DFT results

Task: estimate the RPBE result for Ba4AlFeNb2O12 in Amm2, orthorhombic (remark: doubtful: it includes the strain energy of another functional's geometry).
Answer: mixing enthalpy with respect to Pmm2 Ba2FeNbO6 and Pmm2 Ba2AlNbO6 -2.517 meV/atom